Calculated properties

Crystal & Space group & System & Functional & Result & lab value \\
\hline
orthorhombic Al$_{2}$STe$_{2}$ & Imm2 & on the lattice of Ga2STe2 & M11 & calculated E$_{g}$^dir 7.996 eV & - \\
ScGaWO6 & P-31c & - & HSE06 hybrid DFT & density 6.748 g/cm^3; mean nearest-neighbour (NN) spacing 1.943 Å; lattice parameter a 5.099 Å; lattice parameter c 8.621 Å; average distance between Ga and its 6 nearest neighbours 2.031 Å & - \\
tetragonal ZrSnO$_{4}$ & I$\bar{4}$m2 & +2.4% biaxial strain in the (001) plane & rigid-ion Morse (force field) & mean atomic volume 14.1 Å^3/atom & - \\
beta-Si$_{3}$N$_{4}$ & - & +0.5% biaxial strain in the (0001) plane & TPSSh & calculated band gap 5.40 eV & unstrained Si3N4 (amorphous): band gap 5.0 eV (approximate value) \\